Simulation summary

Crystal & Case & Theory & Remark & Result \\
\hline
α-cristobalite SiO$_2$(101) terminated by 4.9 non-geminal single silanol groups per nm² & reaction O-Sb(OEt)2* + H → O-Sb(OEt)* + EtOH (ligand's removal by a hydrogen atom; following O-H* + Sb(OEt)3 → O-Sb(OEt)2* + EtOH; the grafted Sb is bonded to one O of the surface), 1.63 nm² slab cell & r2SCAN+rVV10 & not checked against measurements & adsorption energy before reaction (negative if bound) -0.07 eV; reaction energy (from the separated reactants to the separated products) -0.72 eV; reaction energy (from the separated reactants to the separated products, at the best site found) -0.79 eV; reaction energy (from the separated reactants to the adsorbed products, before desorption) -1.58 eV; desorption energy of the gaseous product 0.86 eV \\
F-terminated α-Al$_2$O$_3$(0001) (15.3 F/nm²) & ligand transfer F* + SiCl4 → Cl* + SiFCl3, which hands Cl to a top Al atom (originally bonded to 3 O and 3 F; already with 2 Cl in place of as many F), lateral cell area of 1.37 nm² & ωB97M-V//r2SCAN+rVV10 & not checked against measurements & adsorption energy before reaction (negative if bound) -0.38 eV \\